Calculations on a P-for-Se substitution (site 4 of 4) in hexagonal NbMo₂VSe₈ (space group P6̄m2, no. 187) (1 in 24) with HSE06+D3(BJ) yield a largest local spin magnetic moment μ_spin of 1.194 Bohr magnetons.
Calculations on a (100) slab of tetragonal MoCs₂OF₅ (space group I4mm, no. 107) (12.9 Å film) with DFT-HSE06 yield a largest local spin magnetic moment μ_spin of 0.533 Bohr magnetons.